1. SrNi$_{3}$Zn$_{9}$ [C2/m]: r²SCAN (remark: metallic, and in good metals electrons carry most of the heat) K/μ 2.77, longitudinal sound velocity 4.40 km s⁻¹, shear-wave speed c$_{s}$ 2.17 km s⁻¹, average sound velocity 2.44 km s⁻¹, T$_{Debye}$ 297 K, κ$_{L}$,min 0.81 W m-1 K-1
2. AuCr2S4 [Fd-3m]: r²SCAN (remark: metallic, and in good metals electrons carry most of the heat) K/μ 3.87, longitudinal sound velocity 4.83 km s⁻¹, shear-wave speed c$_{s}$ 2.12 km s⁻¹, average sound velocity 2.39 km s⁻¹, T$_{Debye}$ 270 K, κ$_{L}$,min 0.72 W m-1 K-1
3. Ta$_{2}$CuZn$_{3}$ [P6$_{3}$/mmc]: r²SCAN (remark: metallic, and in good metals electrons carry most of the heat) K/μ 1.88, longitudinal sound velocity 4.97 km s⁻¹, shear-wave speed c$_{s}$ 2.78 km s⁻¹, average sound velocity 3.09 km s⁻¹, T$_{Debye}$ 379 K, κ$_{L}$,min 1.0 W m-1 K-1
4. Pt$_{2}$NbAl [P6$_{3}$/mmc]: r²SCAN (remark: metallic, and in good metals electrons carry most of the heat) K/μ 2.94, longitudinal sound velocity 4.97 km s⁻¹, shear-wave speed c$_{s}$ 2.40 km s⁻¹, average sound velocity 2.70 km s⁻¹, T$_{Debye}$ 317 K, κ$_{L}$,min 0.85 W m-1 K-1
5. KNaTe [Pnma]: r2SCAN+rVV10 K/μ 1.71, longitudinal sound velocity 3.38 km s⁻¹, shear-wave speed c$_{s}$ 1.94 km s⁻¹, average sound velocity 2.15 km s⁻¹, T$_{Debye}$ 199 K, κ$_{L}$,min 0.39 W m-1 K-1
6. Y$_{2}$WCoSi$_{2}$C [Cm]: r²SCAN (remark: metallic, and in good metals electrons carry most of the heat) K/μ 1.94, longitudinal sound velocity 5.61 km s⁻¹, shear-wave speed c$_{s}$ 3.10 km s⁻¹, average sound velocity 3.46 km s⁻¹, T$_{Debye}$ 404 K, κ$_{L}$,min 1.0 W m-1 K-1
7. tetragonal chromium monoboride: r²SCAN (remark: metallic, and in good metals electrons carry most of the heat) K/μ 1.12, longitudinal sound velocity 9.71 km s⁻¹, shear-wave speed c$_{s}$ 6.20 km s⁻¹, average sound velocity 6.81 km s⁻¹, T$_{Debye}$ 1004 K, κ$_{L}$,min 3.0 W m-1 K-1
8. ordered W$_{0.5}$Mo$_{0.5}$B [I-4m2]: r²SCAN (remark: metallic, and in good metals electrons carry most of the heat) K/μ 1.57, longitudinal sound velocity 7.23 km s⁻¹, shear-wave speed c$_{s}$ 4.24 km s⁻¹, average sound velocity 4.70 km s⁻¹, T$_{Debye}$ 643 K, κ$_{L}$,min 1.8 W m-1 K-1
9. C$_{9}$H$_{19}$NO$_{7}$ [P1]: r2SCAN+rVV10 K/μ 2.68, longitudinal sound velocity 4.48 km s⁻¹, shear-wave speed c$_{s}$ 2.23 km s⁻¹, average sound velocity 2.51 km s⁻¹, T$_{Debye}$ 377 K, κ$_{L}$,min 1.3 W m-1 K-1
10. Sn$_{4}$As$_{2}$P [I-42m]: r2SCAN+rVV10 (remark: metallic, and in good metals electrons carry most of the heat) K/μ 6.61, longitudinal sound velocity 2.94 km s⁻¹, shear-wave speed c$_{s}$ 1.04 km s⁻¹, average sound velocity 1.19 km s⁻¹, T$_{Debye}$ 117 K, κ$_{L}$,min 0.31 W m-1 K-1
11. CeNI [P4/nmm]: r2SCAN+rVV10 K/μ 1.41, longitudinal sound velocity 3.42 km s⁻¹, shear-wave speed c$_{s}$ 2.06 km s⁻¹, average sound velocity 2.28 km s⁻¹, T$_{Debye}$ 234 K, κ$_{L}$,min 0.50 W m-1 K-1
12. MgRh4Sn6 [I-42m]: r²SCAN (remark: metallic, and in good metals electrons carry most of the heat) K/μ 2.08, longitudinal sound velocity 4.82 km s⁻¹, shear-wave speed c$_{s}$ 2.61 km s⁻¹, average sound velocity 2.91 km s⁻¹, T$_{Debye}$ 315 K, κ$_{L}$,min 0.74 W m-1 K-1
13. V$_{6}$CrRh [Cmmm]: r²SCAN (remark: metallic, and in good metals electrons carry most of the heat) K/μ 2.71, longitudinal sound velocity 6.02 km s⁻¹, shear-wave speed c$_{s}$ 3.00 km s⁻¹, average sound velocity 3.36 km s⁻¹, T$_{Debye}$ 426 K, κ$_{L}$,min 1.2 W m-1 K-1
14. AgBiF$_{4}$ [P4/mmm]: r²SCAN K/μ 3.07, longitudinal sound velocity 4.03 km s⁻¹, shear-wave speed c$_{s}$ 1.92 km s⁻¹, average sound velocity 2.16 km s⁻¹, T$_{Debye}$ 259 K, κ$_{L}$,min 0.71 W m-1 K-1
15. MnOF$_{2}$ [P2$_{1}$/c]: r2SCAN+U K/μ 1.83, longitudinal sound velocity 4.25 km s⁻¹, shear-wave speed c$_{s}$ 2.39 km s⁻¹, average sound velocity 2.66 km s⁻¹, T$_{Debye}$ 336 K, κ$_{L}$,min 0.90 W m-1 K-1
16. BaAuSn$_{2}$ [Cmcm]: r²SCAN (remark: metallic, and in good metals electrons carry most of the heat) K/μ 2.09, longitudinal sound velocity 3.26 km s⁻¹, shear-wave speed c$_{s}$ 1.76 km s⁻¹, average sound velocity 1.97 km s⁻¹, T$_{Debye}$ 190 K, κ$_{L}$,min 0.40 W m-1 K-1